crystal & symmetry & case & functional & remark & result & lab value \\
\hline
Cs2FI & R-3m, rhombohedral & at p = 6 GPa & PBEsol & - & computed band gap 3.1 eV & - \\
orthorhombic SnS & Pnma, orthorhombic & +0.5% strain applied along the [001] axis & rev-vdW-DF2 & - & longest distance from S to its first shell of neighbours 2.692 Å; mean transverse strain -0.163 % & - \\
Mn2CuAuIn8 & P422, tetragonal & - & PBEsol & - & density of states within about 0.4 eV of the Fermi level 0.538 states/eV per atom; spin polarisation near the Fermi level 1.77 %; largest spin moment on one atom 3.331 μB & - \\
alpha-Sn & Fd-3m, cubic & - & PBEsol & - & Vickers hardness (empirical estimate) 3.331 GPa; longitudinal speed of sound in a polycrystal 3.556 km/s; transverse speed of sound in a polycrystal 1.977 km/s; elastic Debye temperature 200.5 K & Debye temperature = 210 K (gray); Sn (I41/amd): transverse speed of sound = 1670 m/s, or 1.67 km/s (298 K, rolled); Sn (body-centred tetragonal, I41/amd): Knoop hardness = 7 kgf/mm²; Sn (phase not stated): longitudinal speed of sound = 3.32 km/s (plate (bulk) velocity) \\
ordered NdAl0.5Ga0.5O3 & R-3, rhombohedral & +3% biaxial (0001) strain at constant perpendicular cell length & revTPSS & - & density of states within about 0.2 eV of the Fermi level 1.448 states/eV per atom; spin polarisation near the Fermi level 100 %; largest spin moment on one atom 2.844 μB & - \\
simple cubic Ge & Pm-3m, cubic & - & PW91 & - & density of states within about 0.4 eV of the Fermi level 0.489 states/eV per atom & - \\
ordered ZrS0.5Se1.5 & P3m1, trigonal & - & GFN1-xTB (tight binding) & doubtful: it relaxed to a cell whose proportions differ from the given one's by over 8%; without LO-TO splitting & top optical phonon 252 cm-1 & - \\
WPBr & P-6m2, hexagonal & - & MACE-MPA-0 (machine-learned potential) & doubtful: it includes the strain energy of another functional's geometry & energy of formation 0.1 eV/atom & - \\
In4Al2N4AsP & Cm & +3% uniaxial strain along [010] & PBEsol & - & energy relative to the unstrained cell 5.598 meV/atom; uniaxial stress, positive in tension 3.569 GPa & - \\
ordered SrHf0.5Ti0.5O3 & P4/mmm, tetragonal & -1.5% biaxial (100) strain at constant perpendicular cell length & PBEsol & - & mean electron mass 0.58 m_e & - \\
ordered Ge0.25Si0.75 & P3m1, trigonal & -1.6% strain applied along the [0001] axis & GW (G₀W₀@PBE) & - & computed band gap 0.8 eV & - \\
In3Ga4P7 & R3m, rhombohedral & - & PET-OMat-S (machine-learned potential) & - & volume 23 Å³/atom & - \\